Calculated properties

Cu7 La1 O12 [Im3̄]
functional: DFT-r2SCAN
mean La on-site force constant: 206 N/m
mean Cu on-site force constant: 314 N/m
mean O on-site force constant: 201 N/m

Bi1 In2 O8 Ta1 [Cmmm]
functional: DFT-r2SCAN
mean Bi on-site force constant: 428 N/m
mean In on-site force constant: 267 N/m
mean Ta on-site force constant: 383 N/m
mean O on-site force constant: 199 N/m

Pt1 Si2 [Pnnm]
functional: DFT-r2SCAN
mean Pt on-site force constant: 205 N/m
mean Si on-site force constant: 161 N/m

I1 Li1 O4 [P2₁/c]
functional: DFT-r2SCAN
mean Li on-site force constant: 45 N/m
mean I on-site force constant: 1003 N/m
mean O on-site force constant: 244 N/m

As1 Cu1 Te3 [Cmc2₁]
functional: r2SCAN+rVV10
mean Cu on-site force constant: 78 N/m
mean As on-site force constant: 55 N/m
mean Te on-site force constant: 95 N/m

Al6 B3 H4 Mg3 Na1 O31 Si6 [R3m]
functional: DFT-r2SCAN
mean O on-site force constant: 381 N/m

Al1 Au1 S2 [R3̄m]
functional: DFT-r2SCAN
mean Au on-site force constant: 116 N/m
mean Al on-site force constant: 152 N/m
mean S on-site force constant: 191 N/m

Fe₃(PO₄)₂·8H₂O [C2/m]
functional: r2SCAN+U+rVV10
mean Fe on-site force constant: 180 N/m
mean H on-site force constant: 259 N/m
mean P on-site force constant: 990 N/m
mean O on-site force constant: 442 N/m

Ca1 Sr2 Te3 [P3̄m1]
functional: r2SCAN+rVV10
mean Sr on-site force constant: 67 N/m
mean Ca on-site force constant: 58 N/m
mean Te on-site force constant: 69 N/m

Ca1 Ge1 O6 Pt1 [P3̄1c]
functional: DFT-r2SCAN
mean Ca on-site force constant: 102 N/m
mean Pt on-site force constant: 763 N/m
mean Ge on-site force constant: 327 N/m
mean O on-site force constant: 225 N/m

tetragonal PtS
functional: DFT-r2SCAN
mean Pt on-site force constant: 251 N/m
mean S on-site force constant: 267 N/m

Ag1 B1 O4 Si1 [I4̄]
functional: DFT-r2SCAN
mean Ag on-site force constant: 76 N/m
mean Si on-site force constant: 721 N/m
mean B on-site force constant: 446 N/m
mean O on-site force constant: 372 N/m

C2 Fe1 Mg1 O6 [P1̄]
functional: r2SCAN+U
mean Mg on-site force constant: 154 N/m
mean Fe on-site force constant: 153 N/m
mean C on-site force constant: 909 N/m
mean O on-site force constant: 410 N/m

defect stannite ZnGa2Se4 [I-42m]
functional: DFT-r2SCAN
mean Zn on-site force constant: 99 N/m
mean Ga on-site force constant: 152 N/m
mean Se on-site force constant: 133 N/m

Si2SeS3 [Cm]
functional: r2SCAN+rVV10
mean Si on-site force constant: 306 N/m
mean Se on-site force constant: 159 N/m
mean S on-site force constant: 181 N/m

Cu2 Nb8 O21 [C2/m]
functional: DFT-r2SCAN
mean Cu on-site force constant: 59 N/m
mean Nb on-site force constant: 453 N/m
mean O on-site force constant: 231 N/m